hybrid DFT (HSE06) gives the lanthanum-vacancy pair (La$_{\mathrm{Zr}}$–V$_{\mathrm{O}}$) in ordered Hf$_{0.5}$Zr$_{0.5}$O$_{2}$ (Pc, monoclinic) (polar orthorhombic phase, Hf and Zr in alternate (001) planes, charge 0, spin 1/2, on the O site with 1 Hf and 2 Zr at a mean 2.11 Å, about C1 symmetry, nucleus: Zr with 6 O at 2.02 to 2.24 Å, 3.58 Å from the atom with the most spin) a net f spin on the atom (in its PAW sphere) of 0.001 electrons.
hybrid DFT (HSE06) predicts that selenium on the oxygen site (Se$_{\mathrm{O}}$) in monoclinic ZrO$_{2}$ (charge +1, spin 1/2, on the O site with 3 Zr at a mean 2.09 Å, about C1 symmetry, nucleus: Zr with 6 O at 2.05 to 2.28 Å and 1 Se at 2.54 Å, 2.54 Å from the atom with the most spin) (remark: this charge is never the stable one) has a net f spin on the atom (in its PAW sphere) of 0.001 electrons.